DFT results

r2SCAN0 gives MgSeO4 (Cmcm) a theoretical smallest direct gap of 6.297 eV.

GGA-PBE predicts that HfZrSi2O8 (I-4m2) (+1.6% biaxial strain in the (001) plane, other dimensions held) has a theoretical smallest direct gap of 4.755 eV.